Calculated properties

## lone N ad-atom on Ni(100)
RPBE results
d(ad–Ni), shortest, most stable site: 1.85 angstrom
vertical adatom height in the most favourable adsorption site, referenced to the clean surface's outermost atom: 0.47 angstrom
net atomic charge from Bader analysis at the most stable site: -1.02 e
magnitude of the adatom's Hirshfeld magnetic moment (spin only) at the lowest-energy site: 0.03 μB